First-principles data

| Formula | Space group | Case | Method | Remark | Result |
|---|---|---|---|---|---|
| cadmium-doped GaSb with a dopant concentration of 10^19 cm⁻³, grown at 400 °C and anion share 0.8 | - | - | VASP (PBEsol with hybrid band edges) | in holes, at the solubility limit | common logarithm of the doping limit per cubic centimetre 19.38 |
| CaHf₂Pd₂ | I4/mmm | - | DFT-r2SCAN | - | net spin moment 0.00 μB per atom |
| LiSi₅BO₁₂ | P1 | - | DD-r2SCANH | - | DD-r²SCANH E_g(min. direct) − E_g(fundamental) 0.00 eV |
| NaIrSe2 | R-3m | - | DFT-r2SCAN | - | ΔH_f -0.72 eV atom⁻¹ |
| NiRhAl2 | Fm-3m | - | DFT-PBE | - | ΔH_f -0.81 eV atom⁻¹ |
| lithium-doped SnO with a dopant concentration of 10^17.5 cm⁻³, grown at 400 °C and anion share 1 | - | - | HSE (33% exact exchange) defect energies in mass action | - | base-10 logarithm of the hole concentration per cm³ 17.48; dopant supersaturation -0.234 eV |
| GaSb with 40% AlSb, doped with 10^19.33 cm⁻³ Ge, grown at 450 °C with anion share 0 and 10^−3 bar of hydrogen, annealed at 350 °C | - | - | VASP (PBEsol with hybrid band edges) | - | base-10 logarithm of the hole concentration per cm³ 19.30; acceptor ionization energy 0.0187 eV; log10 of the compensating charge concentration in cm⁻³ 17.82; dopant supersaturation -0.0717 eV |
| KAlTe₂ | I4/mcm | - | r2SCAN+rVV10 | - | net spin moment 0.00 μB per atom |
| RbLuMo₂O₈ | P3̄m1 | - | DFT-HSE06 | - | calculated E_g^dir 5.58 eV |
| Pb₃TiO₆ | R3 | (101̄4) slab | r2SCAN+rVV10 | - | semi-local DFT ionization potential (IP) 6.24 eV; electron affinity (semilocal DFT) 4.54 eV |
| Th₅Pb₄ | P6₃/mcm | (101̄0) slab | DFT-r2SCAN | - | r²SCAN adsorption energy E_ads of molecularly adsorbed H₂ -0.20 eV |
| CaScPd₂ | Fm3̄m | (3 3 1) slab | r2SCAN+rVV10 | - | specific surface energy 1.18 J/m² |